[PBEsol] monoclinic ZrO2, indium substituting for zirconium, charge -1: d(In–O) for the 7th nearest O atom = 2.37 Å, In–O stretching force constant for the 7th nearest O atom = 0.2 eV/Å²
[PBEsol] C [Fd-3m], O on C's site, charge +1, 1 unpaired electron (remark: from a small supercell, whose images affect the defect strongly): distance between O and its 3 nearest C neighbours = 1.55 Å, O–C stretching force constant for the 3 nearest C neighbors = 0.6 eV/Å², d(O–C) for the 4th nearest C atom = 2.05 Å, O–C stretching force constant for the 4th nearest C atom = 3.8 eV/Å²
[LAK on r2SCAN geometries] amorphous GaZnO_x (Ga/Zn = 2/1), Ga atom (neighbours O at 1.83, 1.88 and 1.90 Å; H at 1.54 Å; nearest metal Ga at 2.94 Å; 1.54 Å from the defect) at an O vacancy holding one H (charge 0; as H on metal; the missing O was bonded to 2 Ga and 1 Zn; nearest metals Ga at 1.8 Å, Ga at 2.1 Å, Zn at 2.4 Å, Ga at 3.6 Å and Ga at 3.6 Å) (remark: not checked against measurements; a learned potential made the glass; it may ionize in a larger cell; the isotropic part lacks core polarization; this form is never the stable one in HSE06): ⁶⁹Ga Fermi-contact hyperfine constant = 178 MHz, smallest-magnitude ⁶⁹Ga A-tensor principal value = 168 MHz, ⁶⁹Ga hyperfine tensor eigenvalue of second-largest magnitude = 169 MHz, principal ⁶⁹Ga HFCC (largest in magnitude) = 197 MHz
[r2SCAN] YNiIn2 [Cmcm, no. 63], r2SCAN structure, axes a < c < b: ρ₀λ product along a (constant mean free path approximation) = 14.3 ×10⁻¹⁶ Ω m², product of bulk resistivity and electron mean free path for current along b, with constant mean free path = 22.2 ×10⁻¹⁶ Ω m², resistivity–mean free path product for transport along c, constant-λ approximation = 24.4 ×10⁻¹⁶ Ω m², resistivity scaling figure of merit ρλ (constant-λ approximation, from orientation-averaged σ) = 19.3 ×10⁻¹⁶ Ω m²
[optB88-vdW//r2SCAN+rVV10] a-InGaZnO4 (6.9 OH/nm²), reaction HfCl4 → HfCl3* + Cl*, 1.16 nm² cell (remark: r2SCAN+rVV10 missed its lab check on barriers; a lower path may exist; an unconfirmed saddle; one patch of a glass that a learned potential made; other bonds change too; the slab has a lower form): ΔE‡ relative to the separated reactants = -1.70 eV
[transition-state theory on optB88-vdW//r2SCAN+rVV10 (no better than guessing on published processes)] bare Cu(111) versus amorphous SiO2 with 4.1 OH per nm², initial uptake of HfCl4 after the inhibitor diethyl sulfide (100 Pa; a full layer wherever it stays), precursor at 10 Pa (remark: r2SCAN+rVV10 missed its lab check on sticking probabilities; first steps on ideal surfaces, not a film's selectivity; one patch of a glass that a learned potential made; the limits are for a further step that takes 1 s or no time; the slab has a lower form; this approach missed its lab check on selectivity; uptake on Cu(111) is rough): lower estimate of log10 of the relative uptake rate, Cu(111) vs. SiO2, at T = 150 °C = -8.1, lower estimate of log10 of the relative uptake rate, Cu(111) vs. SiO2, at T = 250 °C = -9.6, lower estimate of log10 of the relative uptake rate, Cu(111) vs. SiO2, at T = 350 °C = -10.5, upper bound on log10 of the uptake-rate ratio, Cu(111) to SiO2, at 150 °C = 0.0, upper bound on log10 of the uptake-rate ratio, Cu(111) to SiO2, at 250 °C = 0.0, upper bound on log10 of the uptake-rate ratio, Cu(111) to SiO2, at 350 °C = 0.0
[LAK on r2SCAN geometries] amorphous In-Ga-Zn oxide (In:Ga:Zn = 2:2:1), O atom (bonded to 1 In and 2 Ga; 3.66 Å from the defect) at interstitial H (charge -1; as a hydroxyl; nearest metals Ga at 2.4 Å, Zn at 2.6 Å, Zn at 2.6 Å, In at 2.8 Å and Ga at 2.9 Å) (remark: such values missed their lab check; a learned potential made the glass; it may ionize in a larger cell; metals trap two of the electrons, and in HSE06 such forms are almost never as stable as charge +1): electric quadrupole coupling constant C_Q of the O-17 nucleus = 3.38 MHz
[harmonic transition-state theory on optB88-vdW//rev-vdW-DF2] AlH(CH3)2I + TaI4 → Al(CH3)2I + TaHI4 reaction with all species adsorbed on Al-terminated Al3Ta(110) (remark: the same calculation in rev-vdW-DF2 missed its lab check on barriers; close to its periodic image, so may depend on the cell's size; only an estimate, as no saddle converged; further bonds break past the saddle): log10(kf/s⁻¹) at 200 °C, per site at unit coverages = -0.4, log10(kf/s⁻¹) at 300 °C, per site at unit coverages = 1.9, log10(kf/s⁻¹) at 400 °C, per site at unit coverages = 3.6, log10 of the reverse reaction rate per site in s⁻¹ at unit coverages and 300 °C = 2.7
[r2SCAN molecular dynamics] SiC [P6_3mc, no. 186], Si knock-on, 4H polytype, on one of the polytype's inequivalent sites, bonded to 4 C, 192-atom cell at 0 K, kicked about 3° off the line of one of its bonds, towards that neighbour, 3° from pointing at a bonded neighbour, 109° from the c axis, on a line that passes 0.1 Å from the C atom 1.9 Å ahead, one trajectory after a recoil of 22.6 eV: final N_vac(C) = 0.00, final N_vac(Si) = 0.00, final count of defect atoms (interstitials + shifted atoms + antisites) = 1, number of same-species replacements = 1, final distance of the primary recoil atom from its original lattice site = 0.2 Å
[transition-state theory on r2SCAN+rVV10] single Ru adatom on Pt-substituted Ta(110) (Pt in 1/4 of the top layer) (remark: not checked against measurements; the added element's arrangement is assumed; the prefactor is assumed, and may be tenfold off): exchange rate per path with a surface atom at 25 °C = 0.0041 s⁻¹, exchange rate per path with a surface atom at 100 °C = 3.8 s⁻¹, exchange rate per path with a surface atom at 250 °C = 9200 s⁻¹, exchange rate per path with a surface atom at 400 °C = 690000 s⁻¹
[r2SCAN+rVV10//rev-vdW-DF2] MoO2(NH3)Cl* dissociation to MoO2(NH2)Cl* and H* on the Mo/N termination of β-Mo2N(001) (remark: the same calculation in rev-vdW-DF2 missed its lab check): energy barrier for the surface reaction from the adsorbed initial state = 0.53 eV
[PBEsol at r2SCAN's lattice] monoclinic HfO2 [P21/c], Ba on Hf's site next to interstitial H, charge -3, C1 symmetry, local vibrational mode: the 3rd highest of 3 (remark: may depend on the cell's size and k-points): harmonic frequency = 925 cm⁻¹
[r2SCAN+rVV10] B2H6(ads) on a-SiO2, Si-CH3 site density 4.1 /nm², coverage 0.69 per nm², intact (remark: not checked against measurements; one small patch, and a learned potential made the glass): E_slab+ads − E_slab − E_ads,free = -0.33 eV
[r2SCAN+rVV10] GaN (wurtzite), Gd content 16.7% of cation sites, (0001) film at -3% biaxial strain, one quasi-random Ga40Gd8N48 cell: mean atomic charge of Ga from Bader analysis = 1.65 e, mean atomic charge of Gd from Bader analysis = 1.88 e, mean atomic charge of N from Bader analysis = -1.68 e
[PBEsol on r2SCAN+rVV10 geometries] polar o-phase (Pca21) Hf0.5Zr0.5O2 (100) film with 6 layers of metal ions and vacuum on both sides, polar axis c, Hf and Zr in alternate planes, 1×2 cell, bare, doped with 2 Gd for Hf and 1 O vacancy per 51 Å² cell, dopants in the outermost cation layer at the face with the lower vacuum level before doping (remark: the same calculation in r2SCAN+rVV10 missed its lab check; the doped film is only metastable; the doped film is only metastable with the dopants in the middle): segregation energy relative to the film center (negative if favorable) = -0.526 eV per Gd
[rev-vdW-DF2] Zr(CH3)Cp2 adsorbed on Si-terminated ZrSi2(021) (axes c < a < b) (remark: this method missed its lab check): formation energy w.r.t. Zr(s) + CH4(g) + H2(g) = 8.77 eV